Calculated properties

At the PBE0-D3(BJ) level, gaseous In(Me-amd)3 (Me-amd: N,N'-dimethylacetamidinato) shows a r_min(In–N), centre to ligand of 2.238 Å, a longest In-N bond length, centre to ligand of 2.243 Å, an IAO atomic charge at the In centre of 1.09 e and a Bader partial charge on the In centre of 1.83 e.
According to PBE0-D3(BJ), gaseous In(NH2)2(NMe2) has a r_min(In–N), centre to ligand of 2.014 Å, a longest In-N bond length, centre to ligand of 2.028 Å, an IAO atomic charge at the In centre of 1.12 e and a Bader partial charge on the In centre of 1.61 e.